Calculations on an O atom (bonded to 1 In and 2 Ga; 2.52 Å from the defect) at an O vacancy holding one H (charge -1; as H on metal; the missing O was bonded to 2 In and 1 Ga; nearest metals In at 1.9 Å, In at 1.9 Å, Ga at 1.9 Å, In at 3.3 Å and Ga at 3.5 Å) in amorphous In-Ga oxide (In:Ga = 1:2) with r2SCAN meta-GGA (remark: such values missed their lab check; a learned potential made the glass; metals trap two of the electrons, and in HSE06 such forms are almost never as stable as charge +1) yield a ¹⁷O C_Q of 6.08 MHz and a ηQ of 0.38.
With transition-state theory on PBEsol with r²SCAN+rVV10's prefactor, we obtain for a single Co adatom on a coherently strained Cu bilayer on a substrate of Ru(0001) (remark: not checked against measurements; the added element's arrangement is assumed) a Γ_hop per path in the easiest direction at 25 °C of 2.5e+10 s⁻¹ and a Γ_hop per path in the easiest direction at 100 °C of 7.1e+10 s⁻¹.
With HSE06 hybrid DFT, we obtain for the Li–W complex (Li_Zn–W_In) in InGaZnO₄ (IGZO) (P2/m) (Ga and Zn ordered in rows, charge 0, spin 1, on the In site with 6 O at a mean 2.19 Å, about C1 symmetry, nucleus: Ga with 5 O at 1.84 to 2.17 Å, 3.59 Å from the atom with the most spin) (remark: sensitive to the k-mesh; rough, as it's sensitive to the k-mesh; the isotropic part lacks core polarization) a ⁶⁹Ga A-tensor eigenvalue of least magnitude of 13.4 MHz, a middle principal value of A(⁶⁹Ga) by magnitude of 13.6 MHz and a largest-magnitude principal value of the ⁶⁹Ga hyperfine tensor of 15.6 MHz.
Calculations on the reaction Si-O + HCl → Si-Cl + H-O of one molecule with one Si-O bond in amorphous SiO_x (x = 1.5) in a supercell of composition Si₄₄O₆₆ (at one 1.66 Å bond picked for a low transition state, with the attacked Si bonded to 3 O and 1 Si, and the leaving O to 2 Si at an angle of 121° to the bond) with PBE0-D3(BJ) on r²SCAN+rVV10 geometries (remark: barely checked against measurements; the glass is a bond-switching model; probably about 0.2 eV too low, to judge by coupled cluster on molecules; a higher saddle may lie on the way) yield a transition-state energy relative to the gas-phase molecule and pristine glass of 0.41 eV and a reaction barrier measured from the molecule's most stable state beside the bond of 0.48 eV.
With HSE06 hybrid DFT, we obtain for an O vacancy near the interface of SiO2 on Si3N4 (model 2) (3.2 Å into the amorphous SiO2 from interface 1, at a site bonded to 2 Si) (remark: one site in one model) a net spin magnetic moment in charge state +1 of 1 μB, a shortest distance between Si atoms on opposite sides of the vacancy, charge state +1 of 3.28 Å and a largest Hirshfeld atomic magnetic moment, on Si, in charge state +1 of 0.42 μB.
Calculations on the dissociation Si₃H₈* → SiH₃SiH₂SiH₂* + H* on the mixed Ru/Si-terminated RuSi(110) surface (CsCl structure) precovered with 3.1 PF₃ per nm² (0.97 nm² cell) with harmonic transition-state theory on r²SCAN+rVV10//rev-vdW-DF2 (remark: the same calculation in rev-vdW-DF2 missed its lab check on clean surfaces' barriers; an adsorbate has partly split; it may split as it lands) yield a log10 of the forward rate constant in s⁻¹ at 200 °C of 13.0, a log10 of the forward rate constant in s⁻¹ at 300 °C of 13.1 and a log10 of the forward rate constant in s⁻¹ at 400 °C of 13.0.
Calculations on the reaction SiH2I2* → SiHI2* + H* on Si-terminated IrSi(011) (axes b < a < c) precovered with 2.5 CH2CHCH2 per nm² (1.57 nm² cell) with harmonic transition-state theory on rev-vdW-DF2 (remark: this method missed its lab check on clean surfaces' barriers; it may split as it lands) yield a log10 of the forward rate constant in s⁻¹ at 200 °C of 9.5, a log10 of the forward rate constant in s⁻¹ at 300 °C of 9.9 and a log10 of the forward rate constant in s⁻¹ at 400 °C of 10.2.
With harmonic transition-state theory on optB88-vdW//rev-vdW-DF2, we obtain for the reaction Ir(MeCp)(chd)* + O* → Ir(cyclo[CH2CHCHCHCHCH])(MeCp)* + OH* on Ir(100) (chd: 1,3-cyclohexadiene) (remark: the same calculation in rev-vdW-DF2 missed its lab check on barriers; a bond is so stretched that an adsorbate may be little more than its pieces; an adsorbate's ring lies on the surface, and has nearly left its metal; DFT didn't follow the whole path) a log10 of the reverse reaction rate per site in s⁻¹ at unit coverages and 300 °C of -2.4.
With r2SCAN meta-GGA, we obtain for one impact of a neutral 25 eV N atom on pristine (1̄11) facet of m-HfO₂ (incident along the normal, aimed at a point 0.1 Å from the highest Hf atom, on a line that passes 1.69 Å from O at the top and 0.10 Å from Hf 0.9 Å below the top, slab at 0 K, at the moment of the greatest force on the projectile) (remark: not checked against measurements; one trajectory, not a mean) a potential energy referenced to the undisturbed surface and a distant projectile of 23.01 eV.
Calculations on Ba incorporated on the Zr sublattice (Ba_Zr) in zircon (ZrSiO₄) with r2SCAN meta-GGA yield a nearest-neighbor Ba-O distance (charge state -1) of 2.34 Å, an off-center distance of the Ba dopant, charge state -1 of 0.03 Å, a nearest-neighbor Ba-O distance (charge state -2) of 2.39 Å and an off-center distance of the Ba dopant, charge state -2 of 0.00 Å.
With r2SCAN meta-GGA, we obtain for the B-containing symmetric tilt CSL boundary Σ13 (320)[001] in fcc-Cu (interstitial, 4.34 solute atoms per nm²) a shortest B-Cu contact of 2.08 Å, a Bader charge qB of the B impurity of -0.35 e and an expansion normal to the boundary relative to the clean boundary of 0.15 Å.
With B2GP-PLYP-D3(BJ)//ωB97X-D3(BJ), we obtain for the gas-phase dissociative ionization e⁻ + Ge(hmds)(OH) → Ge(OH)⁺ + hmds + 2 e⁻ (hmds: bis(trimethylsilyl)amido) (remark: not checked against measurements) a thermodynamic threshold energy at 0 K of 10.90 eV.
With optB88-vdW//rev-vdW-DF2, we obtain for the reaction Ni(iPr-amd)2* → Ni(CH3CH(CH3)NC(CH3)NC(CH3)CH3)(iPr-amd)* + H* on Al/Ni-terminated NiAl(110) precovered with 12.2 Al per nm² (1.64 nm² cell, iPr-amd: N,N'-diisopropylacetamidinate) (remark: the same calculation in rev-vdW-DF2 missed its lab check on clean surfaces' barriers; the surface itself rearranges; the clean surface was searched harder than the layer; it binds differently on the clean surface) a transition-state destabilization relative to the clean surface, both energies referenced to the gas (positive = less stable) of -1.84 eV.
Calculations on an O vacancy near the interface of GeO2 on Ge(001) (0.6 Å into the amorphous GeO2 from interface 1, total charge 0, reaction: among the atoms of Ge-Ge + NH3, a step that breaks N-H and forms Ge-H) with HSE06 hybrid DFT (remark: one path at one site in one model; a more direct path may be much lower; an end point may not be fully relaxed; the path dips below its start; not checked against measurements) yield an Ea,fwd of 0.38 eV.
With rev-vdW-DF2, we obtain for the reaction Si2H6* → 2 SiH3* on Co/Si-terminated CoSi(100) precovered with 1.9 (EtCp) per nm² (1.56 nm² cell) (remark: this method missed its lab check on clean surfaces' barriers; it may split as it lands; the barrier may be too high, as the path starts above the reactants' lowest state; a lower path, on which other bonds change too, may exist) an activation energy from the adsorbed reactant of 1.29 eV.
Calculations on the etch step (*F)(*PH)GaF2 → the surface without it + GaF3(g) (GaF3 leaving; once the site has reacted with 3 HF) on adsorbate-free GaP(110) (1.25 nm² cell) with r²SCAN+rVV10 (remark: it's only for a move to another site; the saddle may be that of another motion) yield a Ga-P separation at the saddle point (bond broken in the reaction) of 2.64 Å, a F-Ga separation at the saddle point (bond broken in the reaction) of 3.49 Å and a lower bound on the imaginary-mode wavenumber of the transition state of 32 cm^-1.
With r²SCAN+rVV10, we obtain for tetragonal (P42/nmc) Hf₀.₅Zr₀.₅O₂:Ba with Ba at a cation-site fraction of 3.12% and compensating V_O at an O-site fraction of 1.56% (clamped to the polar phase's (001) plane at -1% biaxial strain, in its own lowest orientation, one quasi-random Zr16Hf15BaO63 cell) (remark: this method missed its lab check; the tetragonal cell is distorted, and is tetragonal only on average) an energy relative to the polar o-phase (Pca2_1) film of 53.6 meV per formula unit.
Calculations on gaseous AsS (name: arsenic monosulfide) with binary-encounter-Bethe (BEB) theory on Hartree-Fock orbitals with an ωB97M-V threshold (remark: not checked against measurements) yield a total EI cross section (12 eV) of 0.979 Å².
With RPBE + harmonic transition-state theory on rescaled r²SCAN geometries and vibrations, we obtain for Sᵢ migration in Al₃Sc (scandium trialuminide) (Pm3̄m) (under 1 bar each of H2S and H2, as if the solution stayed dilute and no compound formed) (remark: not checked against measurements) a log₁₀[Φ/(atoms m⁻¹ s⁻¹)] at 400 °C of -2.9.
Calculations on Fe at the Cu(111)/TaN(0001) coincidence interface with Ta-terminated WC-type TaN (most stable site, one solute atom per 0.66 nm², matched at 4:3 surface cells, rotated by 30°, TaN strained by -0.6% and -0.6%) with r2SCAN meta-GGA (remark: an idealized interface, with no sites tried inside the TaN) yield a smallest Fe-Cu spacing around the Fe solute of 2.38 Å, a smallest Fe-Ta spacing around the Fe solute of 2.50 Å, a Bader charge of the iron solute of 0.16 e, a Hirshfeld magnetic moment of the Fe solute of 2.74 μB and a volume of the Voronoi polyhedron around the Fe solute of 12.7 Å3.
With RPBE//rev-vdW-DF2, we obtain for 1,3-cyclohexadiene adsorbed on Rh(100) (1.16 nm² cell, chd: 1,3-cyclohexadiene) (remark: not checked against measurements; at best metastable in rev-vdW-DF2; a forced packing, past saturation; lies above a mixture of thinner and denser layers in rev-vdW-DF2) an E_ads per adsorbate at 4.3 nm⁻² (average, negative = bound) of 0.95 eV.
Calculations on dissociation of adsorbed SiH₂Cl₂ into adsorbed SiH₂Cl and adsorbed Cl on Ni-terminated δ-Ni₂Si(100), axes ordered b < a < c, at a CO precoverage of 5.7 nm⁻² (1.05 nm² cell) with harmonic transition-state theory on RPBE//rev-vdW-DF2 (remark: the barrier may be too high, as the path starts above the reactants' lowest state; the saddle has no imaginary mode on a rigid slab; the layer rearranges into a higher form than its reference, and a lower one may exist; the barrier may be too low, as DFT didn't follow the whole path) yield a log₁₀ of the reaction probability per gas-surface collision at 300 °C, without blocking by the layer of -14.0.
Calculations on the protonolysis reaction AlF₃(g) + CH₃CH₂OH(g) → Al(CH₃CH₂O)F₂(g) + HF(g) with ωB97X-D3(BJ) yield a S(products) − S(reactants) at 298 K and 1 bar of -2.7 J/(mol K) and a ΔZPVE from reactants to products of -6.0 kJ mol⁻¹.
Calculations on InMe3 adsorbed on a free monolayer of MoSe2 (coverage 0.66 per nm², intact) with rev-vdW-DF2//r²SCAN+rVV10 (remark: not checked against measurements) yield a ΔE_ads (negative means binding) of -0.51 eV.